With r²SCAN+rVV10, we obtain for the reaction [C5H14NSi]* + HfCl4 → Cl* + [C5H14NSi]HfCl3* at a full inhibitor layer of (dimethylamino)trimethylsilane (bound by SiMe3(NMe2) → SiC5H14N* + ½ H2; 2.0 per nm²) on bare Mo(110) (1.54 nm² cell) a net Bader charge of the reacting Mo atom at the TS of 0.10 e, a net Bader charge of the reacting N atom at the TS of -1.45 e, a net Bader charge of the reacting Hf atom at the TS of 2.36 e and a net Bader charge of the reacting Cl atom at the TS of -0.73 e.